Computed values

a pseudomorphic W bilayer on the Mo(110) surface was studied in PBEsol (remark: the added element's arrangement is assumed), where its work function equals 4.9 eV.
Within transition-state theory on HSE06-D3(BJ)//r²SCAN+rVV10 (no better than guessing on published processes), the initial uptake of tetrakis(dimethylamido)hafnium with no inhibitor on WO₃ (amorphous, OH: 4.1 nm⁻², W native oxide model) vs HfO₂ (amorphous, OH: 6.7 nm⁻²) (precursor partial pressure 10 Pa) (remark: r2SCAN+rVV10 missed its lab check on sticking probabilities; first steps on ideal surfaces, not a film's selectivity; one patch of a glass that a learned potential made; this approach missed its lab check on selectivity; uptake on oxidised W may be too high) is found to have a log10 of the uptake rate on oxidised W over that on HfO2 (150 °C) of 0.0, a log10 of the uptake rate on oxidised W over that on HfO2 (250 °C) of 0.0 and a log10 of the uptake rate on oxidised W over that on HfO2 (350 °C) of 0.0.
the aqueous cleavage of the Si-Si bond of Si(OH)3-SiH3 (a cluster model of silicon) by F⁻ (6 further explicit waters, etchant at 1 mol/L, associative path) was studied in PBE0-D3(BJ)/SMD//B3LYP-D4 (remark: this method missed its lab check; the change with temperature is unreliable), where its log10 of the Eyring rate per bond in s⁻¹ (80 °C, 1 mol/L of etchant) equals 4.8.
Within r2SCAN, an interstitial Ga atom in fluorinated silicate glass (SiOF) containing 7% F (charge state q = +2, lowest-energy site per supercell, averaged over supercells) (remark: this method missed its lab check; the glass is a bond-switching model) is found to have a distance from Ga to its nearest atom of 2.03 Å.
The band of the umbrella of CH3 bonded to Si (3 modes per cell) at the reacting site after the step Si-H* + SiMe3(NMe2) → Si-SiMe3* + HNMe2 on H-terminated Si(100)-(2×1) (one H per dimer atom) (simulation cell of 1.2 nm²) was studied in rev-vdW-DF2 (remark: not checked against measurements; the product may have lower forms), where its infrared intensity (per cell, field normal to the surface) equals 5.7 km/mol.
gaseous MoF5(OH) (name: pentafluoro(hydroxo)molybdenum) was studied in ωB97M-V without VV10//ωB97X-D3(BJ), where its dipole moment equals 3.13 D.
orthorhombic PdSi was studied in r²SCAN + Boltzmann transport (remark: this method missed its lab check), where its electron mean free path at 295 K, as ρλ over the phonon-limited resistivity (along a) equals 8.95 nm, its electron mean free path at 295 K, as ρλ over the phonon-limited resistivity (along b) equals 8.92 nm, its electron mean free path at 295 K, as ρλ over the phonon-limited resistivity (along c) equals 10.1 nm, its current-weighted electron mean free path at 295 K (along a) equals 9.39 nm, its current-weighted electron mean free path at 295 K (along b) equals 9.40 nm and its current-weighted electron mean free path at 295 K (along c) equals 10.4 nm.
Within ωB97M-V/SMD//B3LYP-D4 with no outer waters, the aqueous conversion of [Ag(H2O)5]⁺ (trigonal bipyramidal, singlet) to [Ag(H2O)2]⁺ (linear, singlet) (balanced by liquid water) (remark: not checked against measurements; a structure keeps a stray imaginary mode) is found to have a standard Gibbs energy change at 25 °C of -3.4 kJ/mol.
Within ωB97M-V//ωB97X-D3(BJ), the reactant complex of the gas-phase reaction Si(CH3)3(N(CH3)2) + Si(OH)(NH2)3 → Si(CH3)3(OSi(NH2)3) + HN(CH3)2 (singlet; second reactant: a molecular model of a silanol on nitride; surface modeled: silicon nitride) (remark: not checked against measurements) is found to have an enthalpy at 298 K relative to the separated reactants of -36.8 kJ/mol.
Within ωB97M-V//ωB97X-D3(BJ), gaseous LaI2(OH) (name: hydroxodiiodolanthanum) (remark: not checked against measurements; probably a little low, as the bonds to iodine come out too short) is found to have a vertical electron affinity of 1.05 eV and an anion vertical detachment energy of 1.23 eV.
Cᵢ diffusion in tetragonal Ti₂N [P4₂/mnm] (stable configuration: substitutional C on the N sublattice plus the ejected N atom) was studied in PBEsol on rescaled r²SCAN geometries (remark: not checked against measurements; the lowest interstitial has a host atom off its site, which may take a high barrier to reach; in the undisturbed crystal it would dissolve less, bind to vacancies much more strongly and perhaps move faster; reaching this path from the most stable site may cost more), where its migration barrier for diffusion along [001] (without zero-point energy) equals 0.85 eV and its migration barrier for diffusion along [001] (with zero-point energy from r2SCAN) equals 0.82 eV.
Within LAK on r²SCAN geometries, an O vacancy (charge +1) in indium gallium oxide (amorphous, 1 In per 5 Ga) (remark: not checked against measurements; a learned potential made the glass; such forms are almost never the stable ones; some sites may ionize in a larger cell; some sites aren't minima in HSE06) is found to have a standard deviation of the whole ESR pattern from In, Ga and H hyperfine splittings (mean over 25 sites) of 127.3 mT, a standard deviation of the whole ESR pattern from In, Ga and H hyperfine splittings (lowest of 25 sites) of 52.1 mT, a standard deviation of the whole ESR pattern from In, Ga and H hyperfine splittings (highest of 25 sites) of 387.5 mT and a scatter (1σ) of the standard deviation of the whole ESR pattern from In, Ga and H hyperfine splittings (over 25 sites) of 85.2 mT.
an isolated pair of neutral Ga and Hg atoms (lowest electronic state found, head-on collision, by centre-of-mass energy) was studied in scalar-relativistic CCSD(T) (remark: not checked against measurements), where its distance of closest approach (at 1 eV) equals 2.161 Å, its distance of closest approach (at 3 eV) equals 1.949 Å, its distance of closest approach (at 10 eV) equals 1.685 Å, its distance of closest approach (at 30 eV) equals 1.434 Å, its distance of closest approach (at 100 eV) equals 1.162 Å and its distance of closest approach (at 300 eV) equals 0.919 Å.
P at the Σ3 (112)[1-10] symmetric tilt grain boundary in fcc Cu (one solute atom per 0.63 nm²) was studied in RPBE (remark: the same calculation in r2SCAN missed its lab check), where its segregation energy from a substitutional site in bulk Cu (negative if bound) (most stable site) equals -0.30 eV.
Within PBEsol on HSE06 geometries, Cᵢ in 3C-SiC [F4̄3m] (3C polytype, charge +1, spin 1/2, about D2 symmetry, nucleus: Si with 4 C at 1.86 to 1.89 Å, 4.4 Å from the atom with the most spin, mean of 4 alike) (remark: the isotropic part lacks core polarization) is found to have an isotropic ²⁹Si hyperfine coupling a of -17.1 MHz and an axial ²⁹Si hyperfine coupling b (A∥ = a + 2b) of -1.73 MHz.
Within rev-vdW-DF2, CHOH(a) → CH(a) + OH(a), CoSi(100), Co/Si termination (remark: this method missed its lab check) is found to have an activation barrier from the adsorbed reactant of 0.78 eV.
the dissociative attachment process e + VO(NH₂)₃ → O⁻ + V(NH₂)₃ in the gas phase was studied in B2GP-PLYP-D3(BJ)//ωB97X-D3(BJ) (remark: not checked against measurements), where its thermochemical threshold energy at 0 K equals 5.67 eV.
RhO(chd)* dissociation to RhO* + chd* on the (111) surface of rhodium (chd: 1,3-cyclohexadiene) was studied in r²SCAN+rVV10//rev-vdW-DF2 (remark: this method puts whole depositions too far uphill; the slab's lower magnetic state isn't used), where its reaction energy (each species adsorbed separately) equals 0.21 eV.
Within a collision-limit estimate on ωB97M(2)//PBE0-D3(BJ), the gas-phase reaction Sn(EtCp)2 → Sn(EtCp) + EtCp (remark: not checked against measurements) is found to have a log10 of an upper bound on the high-pressure rate constant in s⁻¹ (200 °C) of -10.1, a log10 of an upper bound on the high-pressure rate constant in s⁻¹ (300 °C) of -4.7 and a log10 of an upper bound on the high-pressure rate constant in s⁻¹ (400 °C) of -0.9.
Within harmonic transition-state theory on RPBE//rev-vdW-DF2, Si₃H₈* → SiH₃SiHSiH₃* + H* on Si-terminated C54-TiSi₂(111) with 10.3 Cl/nm² preadsorbed (A = 1.36 nm²) (remark: the surface itself rearranges; the layer rearranges into a lower form than its reference; an adsorbed state may be short-lived; it may split as it lands; the layer has a lower arrangement that the search missed; counts from the reactant's rearranged layer; the top may be too high, as its layer is in a higher form than the reactant's; may include a further rebuilding of the surface; the reactant is unbound in this method, so this means little) is found to have a log10 of the forward rate constant in s⁻¹ (200 °C) of -19.6, a log10 of the forward rate constant in s⁻¹ (300 °C) of -14.2 and a log10 of the forward rate constant in s⁻¹ (400 °C) of -10.4.
MoI₄(g) + 6 SiH₃Cl(g) → MoSi₂(s) + SiI₄(g) + 3 SiCl₂(g) + 9 H₂(g) was studied in RPBE//rev-vdW-DF2 (remark: this method missed its lab check, putting depositions too far uphill), where its electronic reaction energy equals 1.26 eV, its reaction free energy with each gas at 1 bar (200 °C) equals -2.21 eV, its reaction free energy with each gas at 1 bar (300 °C) equals -2.85 eV and its reaction free energy with each gas at 1 bar (400 °C) equals -3.49 eV.
gaseous InH2Me (name: dihydrido(methyl)indium) was studied in B2GP-PLYP-D3(BJ)//ωB97X-D3(BJ) (remark: not checked against measurements), where its vertical ionization energy equals 9.75 eV, its adiabatic ionization energy equals 8.64 eV, its vertical electron affinity equals 0.05 eV, its adiabatic electron affinity equals 0.35 eV and its anion vertical detachment energy equals 1.01 eV.
Within r²SCAN ΔSCF, a Ga atom (with a share of the trapped electrons; neighbours O at 1.91, 1.94, 1.96 and 2.17 Å; nearest metal Ga at 2.96 Å; 1.65 Å from the defect) at an O vacancy (charge 0; the missing O was bonded to 3 Ga; nearest metals Ga at 1.5 Å, Ga at 1.7 Å, Ga at 2.3 Å, Ga at 3.1 Å and Zn at 3.1 Å) in amorphous In-Ga-Zn oxide (In:Ga:Zn = 1:4:1) (remark: not checked against measurements; a learned potential made the glass) is found to have a core-level Ga 2p binding-energy shift (relative to its element's mean in the defect-free film) of -0.14 eV.
Within LC-ωPBE-D3(BJ)/SMD//B3LYP-D4 with no outer waters and a literature proton hydration energy, the acid dissociation [ReO₃F(H₂O)₂] ⇌ [ReO₃F(OH)]⁻ + H₂O + H⁺ in aqueous solution (remark: the same calculation in ωB97M-V/SMD missed its lab check; the method's mean absolute error on like measurements is 4.1 log units) is found to have a pKa at 25 °C of -0.4.
subsurface interstitial B under the Ru/Si-terminated CsCl-type RuSi(110) surface (B coverage of 1.4 atoms/nm², most favorable site 2.15 to 4.3 Å beneath the surface) was studied in RPBE on rescaled rev-vdW-DF2 geometries (remark: the same calculation in rev-vdW-DF2 missed its lab check on pure metals), where its absorption energy (B taken from gaseous BH3 minus 3/2 H2, negative if exothermic) equals 0.88 eV and its energy relative to B on the surface equals 0.74 eV.
Within HSE06, one N atom replacing one O atom in amorphous In-Ga-Zn oxide (In:Ga:Zn atomic ratio 1:2:1) (at an O site with original Ga–O bond lengths of 1.82, 1.85 and 2.09 Å) (remark: a learned potential made the glass; not checked against measurements, and a related check on crystals missed; a single hole may be bound too weakly; one site in one model; includes a lasting rearrangement of the glass) is found to have an effective correlation energy U of -0.72 eV.
ZrO₂ (polar orthorhombic Pca2₁) doped with Ca on 3.12% of the cation sublattice and charge-balanced by vacancies on 1.56% of O sites ((001) film, 0% epitaxial strain, one Zr₃₁CaO₆₃ SQS supercell) was studied in PBEsol (remark: not checked against measurements), where its lattice constant a equals 5.259 Å, its lattice constant b equals 5.055 Å and its lattice constant c equals 5.090 Å.
Within HSE06, Na(Al) in Y₃Al₅O₁₂ garnet (site 16a, first shell 6 × O at 1.92 Å on average, μi = μi(elemental)) (remark: not checked against measurements) is found to have a formation energy with Fermi level at valence band top (charge 0) of 9.67 eV.
Within LAK ΔSCF on r²SCAN geometries, an In atom (neighbours O at 2.01, 2.03, 2.05 and 2.14 Å; nearest metal Zn at 2.86 Å; 2.47 Å from the defect) at an O vacancy (charge +2; the missing O was bonded to 1 In, 1 Ga and 2 Zn; nearest metals Zn at 2.1 Å, Zn at 2.3 Å, In at 2.5 Å, Zn at 3.0 Å and Ga at 3.1 Å) in amorphous InGaZnO4 (cooled at 3 K/ps) (remark: not checked against measurements; a learned potential made the glass; includes a lasting rearrangement of the glass; without the cell's charged background, about 0.2 eV higher per unit of positive charge) is found to have a core-level In 3d binding-energy shift (relative to its element's mean in the defect-free film) of 0.33 eV.
4H-SiC (P63mc) with a substitutional Sn concentration of 1.3×10²¹/cm³ (2.78% of C lattice sites) (dopants: neutral and periodic, site: hexagonal, neighbors: 4 Si, lattice: undoped r2SCAN, site symmetry: 3m, SOC: off) was studied in LAK on r²SCAN geometries (remark: not checked against measurements; another form is close in energy, and other methods may prefer it; the valence band edge is ill-defined), where its calculated mean energy of the second-lowest impurity band in the gap (above the valence band edge) equals 0.76 eV, its calculated bottom of the second-lowest impurity band in the gap (above the valence band edge) equals 0.56 eV, its calculated top of the second-lowest impurity band in the gap (above the valence band edge) equals 1.42 eV, its filling of the second-lowest impurity band in the gap equals 100 %, its share on Sn of the second-lowest impurity band in the gap equals 34 % and its share on Sn's neighbors of the second-lowest impurity band in the gap equals 21 %.
Within one-shot HSE06 on r²SCAN+rVV10 orbitals and geometries, a free-standing (0001) film of 5 cation layers cut from layered hexagonal (P63/mmc) ZnO (Miller indices referred to a 3.4 × 3.4 × 4.4 Å cell, clean surface) (remark: not checked against measurements; the k-mesh can miss a band edge) is found to have an electron affinity (from the bulk band edge, mean of both faces) of 3.95 eV.
Within LAK on r²SCAN geometries, InGaZnO₄ in the R3m structure with 25% Sb occupancy of the Zn positions (dopant density 3.1×10²¹ cm⁻³) (Ga and Zn on separate crystal planes, periodically arranged neutral dopants, cell fixed to the undoped r2SCAN one, site point group m, spin-orbit interaction omitted) (remark: not checked against measurements; its carriers are neither clearly free nor bound; the valence band edge is ill-defined) is found to have a calculated mean energy of the impurity band in the gap (above the valence band edge) of 1.29 eV, a calculated bottom of the impurity band in the gap (above the valence band edge) of 0.49 eV, a calculated top of the impurity band in the gap (above the valence band edge) of 1.57 eV, a filling of the impurity band in the gap of 100 %, a share on Sb of the impurity band in the gap of 31 % and a share on Sb's neighbors of the impurity band in the gap of 50 %.